{"formula": "[MoO(NH3)(OH)3(H2O)](aq)", "case": "distorted octahedral, S = 1/2", "xc": "ωB97M-V/SMD//B3LYP-D4 with no outer waters", "intrinsic atomic orbital charge on Mo [e]": 1.78, "intrinsic atomic orbital charge on the ammonia ligand [e]": 0.25, "intrinsic atomic orbital charge on the oxo ligand [e]": -0.61, "mean intrinsic atomic orbital charge per hydroxide ligand [e]": -0.50, "intrinsic atomic orbital charge on the water ligand [e]": 0.09, "intrinsic atomic orbital charge on the most positive H [e]": 0.423}
{"formula": "monoclinic hafnium dioxide", "sg": "P2_1/c", "case": "Tc on the Hf site, net spin 1 μB at charge -2 and 0 μB at charge -3", "xc": "r²SCAN", "remark": "one charge is never the lowest (negative U); a lower electronic state was found; such values missed their lab check", "relaxation energy (charge -2, from the geometry of charge -3) [eV]": 1.26, "relaxation energy (charge -3, from the geometry of charge -2) [eV]": 1.21}
{"formula": "a single Mn adatom on bare AlN(10-10)", "xc": "HSE06+D3(BJ)//r2SCAN+rVV10", "remark": "the same calculation in r2SCAN+rVV10 missed its lab check on metal adatoms", "adsorption energy from the free atom (negative if bound) [eV]": -2.084}
{"formula": "1,2,4-triazole adsorbed on bare Ru(0001)", "case": "adsorbed as the whole molecule, 0.99 per square nanometre", "xc": "rev-vdW-DF2", "remark": "the same calculation in r2SCAN+rVV10 missed its lab check", "adsorption energy (negative if bound) [eV]": -1.33}
{"formula": "GaN (wurtzite), Zn content 12.5% and Hf content 12.5% of cation sites", "case": "zero pressure, single Ga36Zn6Hf6N48 SQS realization, lowest switching path found with all atoms free to move independently, 48 f.u.", "xc": "HSE06 on r2SCAN+rVV10 geometries", "remark": "not checked against measurements", "switching barrier [meV per formula unit]": 83.6}
{"formula": "bare Mo(110)", "case": "reaction MoOCl4 → MoCl4* + O* at a full inhibitor layer of butanethiol (bound by BuSH → C4H9S* + ½ H2; 5.9 per nm²), 1.54 nm² cell", "xc": "rev-vdW-DF2//r2SCAN+rVV10", "remark": "not checked against measurements; the inhibitors move aside, over an unknown barrier", "reaction energy (from the separated reactants to the adsorbed products) [eV]": -1.59}
{"formula": "H2S at the CH3-terminated Si(111) surface, one CH3 per topmost Si", "case": "adsorbed as the whole molecule, 0.87 per square nanometre", "xc": "rev-vdW-DF2//r2SCAN+rVV10", "remark": "not checked against measurements", "adsorption energy (negative if bound) [eV]": -0.13}
{"formula": "a shorted capacitor of tetragonal (P4mm) BaTiO3 (001) between SrO-ended SrRuO3(001) electrodes", "case": "17 cation planes thick, ending in TiO2, cubic perovskite SrRuO3 strained to fit the film, abrupt single-domain model, with Al in place of all the outermost cations at its top interface, polarized toward the top interface, reached by spontaneous reversal from the opposite polarity", "xc": "r2SCAN+rVV10", "remark": "not checked against measurements; sensitive to spin", "electric displacement field in the film's middle [μC/cm²]": 34.8}
{"formula": "InGaZnO4", "sg": "P2/m", "case": "Sn on Ga's site next to interstitial O, Ga and Zn ordered in rows, charge -1", "xc": "r²SCAN", "Bader charge of O (one atom 5.5 Å from the defect's centre) [e]": -1.31}
{"formula": "gas-phase reaction SeCl(NHMe) → SeCl + NHMe", "xc": "r2SCAN-D4//PBE0-D3(BJ)", "remark": "not checked against measurements", "bond dissociation enthalpy at 298 K [kJ/mol]": 234.0}
{"formula": "clean Cu(111) surface", "case": "reaction C2H5O* + H2O → EtOH + OH* at a full inhibitor layer of ethanol (bound by EtOH → C2H5O* + ½ H2; 4.7 per nm²), A = 1.48 nm² per cell", "xc": "r2SCAN+rVV10", "Bader charge of the reacting H atom at the transition state [e]": 0.65}
{"formula": "bare CoSi2(111), ending in a Si-Co-Si trilayer", "case": "O atom (bonded to S) of intact adsorbed SOCl2, coverage 0.91 per nm²", "xc": "PBEsol ΔSCF on r2SCAN+rVV10 geometries", "remark": "not checked against measurements; at best metastable, as a reacted form is lower", "core-level O 1s binding-energy shift (relative to O bonded to S in gaseous SOCl2, after adding the adsorbate-free surface's work function) [eV]": -3.23}
{"formula": "isolated Ir atom on a suspended pristine 1H-MoS2 monolayer", "xc": "HSE06+rVV10 on r2SCAN+rVV10 geometries", "remark": "not checked against measurements", "barrier to pass through the sheet from where it lands [eV]": 2.74}
{"formula": "β-Si3N4(10-10) surface with 4.5 NH2/nm² and 4.5 NH/nm²", "case": "reaction N-H* + Hf(NMe2)4 → N-Hf(NMe2)3* + HNMe2 (first ligand exchange), A = 1.32 nm² per surface cell", "xc": "HSE06-D3(BJ)//r2SCAN+rVV10", "remark": "r2SCAN+rVV10 missed its lab check on barriers", "activation barrier (from the adsorbed state) [eV]": 0.26, "transition-state energy (relative to the separated reactants) [eV]": -0.91, "reverse barrier (from the adsorbed products) [eV]": 0.81, "overall barrier (largest rise from any state to a later one, desorption included) [eV]": 0.80}
{"formula": "reaction Ir(hfac)(CO)2* + O* → Ir(CF3C(O)CC(CF3)O)(CO)2* + OH* on Ir(211)", "case": "hfac: hexafluoroacetylacetonate", "xc": "RPBE//rev-vdW-DF2", "activation barrier from the separately adsorbed reactants [eV]": 2.06}
{"formula": "gaseous InMe(NH2)⁻", "case": "singlet, anion of: amido(methyl)indium", "xc": "ωB97X-D3(BJ)", "remark": "a structure keeps a stray imaginary mode", "zero-point energy [eV]": 1.540, "highest harmonic wavenumber [cm-1]": 3638}
{"formula": "amorphous In-Zn oxide (In:Zn = 1:1)", "case": "Zn atom (bonded to 4 O; 3.72 Å from the defect) at interstitial H (charge -1; as a hydroxyl; nearest metals In at 2.7 Å, In at 2.7 Å, In at 2.9 Å, In at 3.1 Å and Zn at 3.1 Å)", "xc": "LAK on r2SCAN geometries", "remark": "such values missed their lab check; a learned potential made the glass; it may ionize in a larger cell; metals trap two of the electrons, and in HSE06 such forms are almost never as stable as charge +1; includes a lasting rearrangement of the glass", "quadrupole coupling C_Q of ⁶⁷Zn [MHz]": 19.5}
{"formula": "WF6 adsorbed on fluorinated β-Ga2O3(010), with 2.9 terminal F and 8.7 bridging F per nm²", "case": "coverage 0.73 per nm², intact", "xc": "r2SCAN+rVV10", "remark": "the surface is metastable, as it has a lower form", "net Bader charge on the adsorbate [e]": -0.06, "vacuum level shift on adsorption [eV]": -0.39}
{"formula": "dimethylaluminum chloride on clean GaAs(110)", "case": "adsorbed as the whole molecule, 0.74 per square nanometre", "xc": "RPA@PBEsol//r2SCAN+rVV10", "remark": "not checked against measurements; counts from the monomer, though the vapour can be largely dimers", "adsorption energy (negative if bound) [eV]": -1.36}
{"formula": "dipolar dissociation (DD) channel e⁻ + AsOF3 → F⁻ + [AsOF2]⁺ + e⁻ (gas phase)", "xc": "B2GP-PLYP-D3(BJ)//ωB97X-D3(BJ)", "remark": "not checked against measurements", "thermochemical threshold energy at 0 K [eV]": 11.85}
{"formula": "NH3-assisted hydrolysis of the Ta–O bond in the Ta2O5 cluster model TaO(OH)2-OTaO(OH)2 in aqueous solution", "case": "3 more waters included explicitly, 1 mol dm⁻³ etchant, proceeds by hydrolysis", "xc": "ωB97M-V/SMD//B3LYP-D4", "remark": "this method missed its lab check; rough, as its top isn't a saddle; the metal has fewer neighbors than in many solids, so may react far more easily than its film; the metal may hold too few waters; ωB97M-V's barriers on metals are below measured ones; forms with a further bridge, which can be much lower, were left out", "gas-phase electronic part of the Gibbs energy barrier at 25 °C [kJ/mol]": 108.4, "continuum solvation part of the Gibbs energy barrier at 25 °C [kJ/mol]": -50.0, "zero-point part of the Gibbs energy barrier at 25 °C [kJ/mol]": 3.9, "thermal enthalpy part of the Gibbs energy barrier at 25 °C [kJ/mol]": -3.4, "entropic (-TΔS) part of the Gibbs energy barrier at 25 °C [kJ/mol]": 5.6}
{"formula": "titanium aluminum nitride (TiAlN2)", "sg": "I4_1/amd", "case": "F bound to the N vacancy", "xc": "r²SCAN", "remark": "not checked against measurements", "log10 of the vacancies per host atom needed to trap half of the F (100 °C)": -79.2, "log10 of the vacancies per host atom needed to trap half of the F (400 °C)": -44.0, "log10 of the vacancies per host atom needed to trap half of the F (800 °C)": -27.7}
{"formula": "Si-terminated MnP-type RhSi(011) with Zn substituted for one Rh atom 0.5 Å below the surface", "case": "indexed with b < a < c", "xc": "RPBE on rescaled rev-vdW-DF2 geometries", "remark": "the same calculation in rev-vdW-DF2 missed its lab check on pure metals", "substitution energy (Zn taken from solid Zn, Rh returned to solid Rh) [eV]": 1.61, "segregation energy (from the like site 3.3 Å deep, negative if this site is favored) [eV]": -0.25}
{"formula": "aqueous cleavage of the Hf-N bond of Hf(NH2)3-NHHf(NH2)3 (a cluster model of a nitrogen-rich nitride of Hf) by acid hydrolysis with H3O⁺", "case": "3 more waters included explicitly, 1 mol dm⁻³ etchant, proceeds by hydrolysis", "xc": "r2SCAN-D4/SMD//B3LYP-D4", "remark": "this method missed its lab check; the metal has fewer neighbors than in many solids, so may react far more easily than its film; the metal may hold too few waters; ωB97M-V's barriers on metals are below measured ones; forms with a further bridge, which can be much lower, were left out", "Gibbs energy barrier at 25 °C (largest rise from the reactants or any minimum reached first) [kJ/mol]": 30.6, "log10 of the Eyring rate per bond in s⁻¹ (25 °C, 1 mol/L of etchant)": 7.4}
{"formula": "MoCl5 adsorbed on the hydroxylated α-Al2O3 (0001) surface (15.3 bridging OH nm⁻²)", "case": "adsorbed as the whole molecule, 0.73 per square nanometre", "xc": "r2SCAN+rVV10", "remark": "not checked against measurements; at best metastable, as a reacted form is lower in r2SCAN+rVV10; a bond of the surface opens", "adsorption energy (negative if bound) [eV]": -1.08}
{"formula": "aqueous-phase reaction [Si(OH)(BH3)(SiH3)2]⁻ + H2O2 → [Si(OH)(BH3)(SiH3)(OSiH3)]⁻ + H2O", "case": "solutes in molecular (undissociated) form, 1 M in pure water, implicit solvation only", "xc": "ωB97M-V/SMD//B3LYP-D4", "remark": "checked against only a few measurements", "Gibbs energy of reaction at 25 °C [kJ/mol]": -522.6, "electronic energy of reaction [kJ/mol]": -539.8}
{"formula": "P42/nmc tetragonal ZrO2 containing 6.25% cerium on the metal sites", "case": "epitaxially strained to the (001) plane of the polar phase at +1% biaxial strain, in its own lowest-energy orientation, single Zr30Ce2O64 SQS", "xc": "LDA", "remark": "not checked against measurements", "shortest edge of the pseudocubic cell [Å]": 5.018, "middle edge of the pseudocubic cell [Å]": 5.094, "longest edge of the pseudocubic cell [Å]": 5.281}
{"formula": "pre-reaction complex of the gas-phase ligand exchange GaF3 + Si2H6 → GaHF2 + SiH3SiH2F", "case": "S = 0", "xc": "r2SCAN-D4//ωB97X-D3(BJ)", "remark": "not checked against measurements", "enthalpy at 298 K relative to the separated reactants [kJ/mol]": -45.0}
{"formula": "W(110) with a (2×1) array of threefold-coordinated O adatoms at a coverage of 0.5 ML", "case": "reaction BuSH → SBu* + H* (by S-H scission, on the surface's metal atoms; BuSH = butanethiol), 1.13 nm² surface unit cell, gas-phase pressure of 10 Pa", "xc": "transition-state theory on optB88-vdW//r2SCAN+rVV10", "remark": "r2SCAN+rVV10 missed its lab check on sticking probabilities", "Arrhenius activation energy of the reaction from the adsorbed state (250 °C) [eV]": 0.33, "log10 of the rate constant of the reaction from the adsorbed state in s⁻¹ (250 °C)": 9.6, "log10 of the reverse rate constant in s⁻¹ (250 °C)": -0.5, "log10 of the reaction probability per collision (250 °C)": 0.0}
{"formula": "otherwise H-covered 3C-SiC(001)-2×1", "case": "reaction C2H2(g) → C2H2* (addition to dangling bonds; one C atom bonds to each site) at the two atoms of one dimer (bare Si and bare Si), A = 1.52 nm² per surface cell", "xc": "r2SCAN+rVV10", "remark": "not checked against measurements; one of the step's bonds has already formed", "adsorption energy before reaction (negative if bound) [eV]": -1.42}
{"formula": "SbH⁻ + Br dissociation channel of electron attachment to an isolated SbHBr molecule", "xc": "ωB97M-V//ωB97X-D3(BJ)", "remark": "not checked against measurements", "thermochemical threshold energy at 0 K [eV]": 1.31}
{"formula": "intermediate in the aqueous cleavage of the Si-F bond of Si(OSiH3)3-F (a cluster model of fluorinated SiO2) by acid hydrolysis with H3O⁺", "case": "3 further explicit waters, etchant at 1 mol/L, associative path; at this point: adduct", "xc": "B3LYP-D4/C-PCM", "Si-F distance (bond to the leaving group) [Å]": 1.682}